* NaBaCoH6 (space group F-43m): r2SCAN meta-GGA calculated density 3.44 g/cm^3, E_hull (compound itself excluded from the hull) -26 meV per atom, cohesive energy Ec 2.88 eV per atom
* tetragonal CaIn6Ge2 (space group P4/mmm), ISPIN = 1: r2SCAN meta-GGA calculated energy gap 0.00 eV
* monoclinic beryllium diphosphate (space group C2): r²SCAN+rVV10 mean atomic volume 11.6 Å^3/atom
* CdI2 (space group P42/nmc): r²SCAN, averaged at 300 K average effective mass of holes 1.58 m_e